crystal, space group, system, method, remark, result
WMo2Re2S10, -, "ultrathin sheet, +1.2% in-plane biaxial strain", PBE, -, strain energy per atom 3.880 meV atom⁻¹; avg. in-plane σ2D (tension > 0) 1.726 N/m
ilmenite-type zinc metagermanate, -, "biaxial ε∥ = +0.5%, (10-10) plane", PET-OMAD-S (machine-learned potential), -, strain energy per atom 0.432 meV atom⁻¹; mean in-plane stress (negative in compression) 1.409 GPa
Ge5Si, P3m1, "+2.25% biaxial strain in the (11-20) plane, other dimensions held", Tersoff (force field), -, strain energy per atom 13.22 meV atom⁻¹; mean in-plane stress (negative in compression) 4.035 GPa
zirconium(IV) selenide (ZrSe2), -, "ultrathin sheet, in-plane uniaxial ε = +3%, ⊥ shortest lattice translation", GFN1-xTB (tight binding), -, strain energy per atom 5.262 meV atom⁻¹; uniaxial stress (tension positive) 1.278 N/m
corundum-type In2O3, R-3c, "+3.6% biaxial strain in the (0001) plane, other dimensions held", PET-OMAD-S+D3(BJ) (machine-learned potential), -, strain energy per atom 40.17 meV atom⁻¹; mean in-plane stress (negative in compression) 13.10 GPa
alpha-lithium aluminium oxide, R-3m, uniaxial strain ∥ [1-100]: +1.6%, rigid-ion Morse (force field), -, strain energy per atom 2.152 meV atom⁻¹; uniaxial stress σ (positive in tension) 5.373 GPa
orthorhombic nickel monogermanide, -, "+2.25% shear, axes [100] and [010]", PET-OMAD-S (machine-learned potential), -, strain energy per atom 2.233 meV atom⁻¹; shear stress τ 2.456 GPa
titanium orthosilicate (TiSiO4), Cmmm, uniaxial strain ∥ [001]: -1%, PBEsol, -, strain energy per atom 1.359 meV atom⁻¹; uniaxial stress σ (positive in tension) -4.745 GPa
disilver selenide (Ag2Se), Fm-3m, "biaxial ε∥ = -2.4%, (001) plane", PET-OMAD-S (machine-learned potential), -, strain energy per atom -1.198 meV atom⁻¹; mean in-plane stress (negative in compression) 0.203 GPa
Au3AgIn, P3m1, "biaxial ε∥ = +1%, (0001) plane", PET-OMat-S (machine-learned potential), -, strain energy per atom 1.500 meV atom⁻¹; mean in-plane stress (negative in compression) 1.172 GPa
In5PAs2Sb2, Imm2, "biaxial ε∥ = +3%, (001) plane", PBE, -, strain energy per atom 10.56 meV atom⁻¹; mean in-plane stress (negative in compression) 1.736 GPa
Ag4CuAl5, P-6m2, -2.25% uniaxial strain along [0001], PBEsol, doubtful, strain energy per atom 4.567 meV atom⁻¹
Ba2PbSnO6, P4/mmm, -1% biaxial strain in the (001) plane, SevenNet-l3i5 (machine-learned potential), -, strain energy per atom 2.486 meV atom⁻¹; mean in-plane stress (negative in compression) -2.590 GPa
In5PAs4, I-4m2, uniaxial strain ∥ [110]: +3%, r2SCAN, -, strain energy per atom 4.272 meV atom⁻¹; uniaxial stress σ (positive in tension) 1.698 GPa
Cd2ZnS2Se, P3m1, "+6.75% shear, axes [0001] and [1-100]", PBE, -, strain energy per atom 5.920 meV atom⁻¹; shear stress τ 1.098 GPa
Y3ScIn2N6, Pmmm, +3% biaxial strain in the (001) plane, PBEsol, -, strain energy per atom 26.26 meV atom⁻¹; mean in-plane stress (negative in compression) 10.33 GPa
TiAl, P4/nmm, +3% uniaxial strain along [110], RPBE, doubtful, strain energy per atom 3.568 meV atom⁻¹
Hg3ZnSe2TeS, Pm, -2% biaxial strain in the (001) plane, Stillinger-Weber (force field), -, strain energy per atom 6.594 meV atom⁻¹; mean in-plane stress (negative in compression) -1.992 GPa
alpha-sodium aluminum dioxide, R-3m, uniaxial strain ∥ [1-100]: -0.5%, PBE+D3, -, strain energy per atom 0.228 meV atom⁻¹; uniaxial stress σ (positive in tension) -1.547 GPa
rutile TiO2, P42/mnm, "+2% uniaxial strain along [001], other dimensions held", PBE, -, strain energy per atom 5.664 meV atom⁻¹; uniaxial stress σ (positive in tension) 8.807 GPa
Ti7IrSi8, Pm, "biaxial ε∥ = -0.5%, (001) plane", MACE-MPA-0 (machine-learned potential), -, strain energy per atom 0.489 meV atom⁻¹; mean in-plane stress (negative in compression) -1.077 GPa
SiC3, R3m, "biaxial ε∥ = -0.75%, (0001) plane", GFN1-xTB (tight binding), -, strain energy per atom 1.755 meV atom⁻¹; mean in-plane stress (negative in compression) -4.585 GPa
ZrWC2, P-6m2, "biaxial ε∥ = -1.2%, (0001) plane", SevenNet-l3i5 (machine-learned potential), -, strain energy per atom 5.760 meV atom⁻¹; mean in-plane stress (negative in compression) -6.509 GPa
zinc metasilicate (ZnSiO3), C2/m, uniaxial strain ∥ [010]: -2.25%, PET-OMat-S (machine-learned potential), -, strain energy per atom 4.849 meV atom⁻¹; uniaxial stress σ (positive in tension) -7.096 GPa